Computed values

With PBE, we obtain for a two-dimensional crystal of HfS2 a unit-cell edge length a of 3.651 Å, a mean nearest-neighbor separation of 2.556 Å, a thickness between the outermost atoms of 2.890 Å, a minimum first-shell coordination distance d_min of Hf of 2.556 Å and a longest Hf–X distance (X = first-shell neighbor) of 2.556 Å.

With PBEsol, we obtain for W3Nb2 [Fmmm, No. 69] ((001) in-plane biaxial strain of -3%) a unit-cell edge length a of 3.094 Å, a unit-cell parameter b of 4.367 Å, a c-axis length of 23.37 Å, a D_calc of 15.51 g cm⁻³, a mean nearest-neighbor separation of 2.676 Å and a minimum first-shell coordination distance d_min of W of 2.676 Å.

Calculations on K2NF [P-6m2, No. 187] (under 5 GPa pressure) with PBEsol yield a unit-cell edge length a of 4.105 Å, a c-axis length of 9.358 Å, a D_calc of 2.704 g cm⁻³, a mean nearest-neighbor separation of 2.279 Å and a mean distance d_avg of the 6 nearest atoms from the K site of 2.662 Å.

Calculations on Ni2CoIrSi4 [Pm, No. 6] with PBEsol yield a unit-cell edge length a of 5.247 Å, a unit-cell parameter b of 3.244 Å, a c-axis length of 5.813 Å, a D_calc of 8.071 g cm⁻³, a mean nearest-neighbor separation of 2.292 Å and an angle between the a and c axes of the conventional cell of 90.20 degrees.